Simulation summary

compound & space group & system & functional & result \\
\hline
monoclinic potassium tetratitanate & C2/c & - & r2SCAN+U & total magnetic moment per atom 0.00 μB/atom \\
orthorhombic Cu1 Ge2 O6 Pb1 & Pbca & temperature: 300 & Boltzmann equation in PET-OMat, on a structure that the potential relaxed and DFT didn't & coherence fraction κC/κL at 300 K (MLIP, BTE) 48.65 %; four-phonon scattering fraction for heat-carrying phonons at 300 K (BTE, MLIP) 11.4 %; phonon MFP at 50% of cumulative κL at 300 K from the Boltzmann transport equation with an MLIP 3.2 nm; κ_lat (a axis, 300 K, MLIP-BTE) 0.71 W/(m K); BTE-calculated LTC along the b axis at 300 K using a machine-learning force field (MLFF) 0.99 W/(m K); lattice thermal conductivity along the c axis at 300 K (BTE, MLIP) 1.40 W/(m K) \\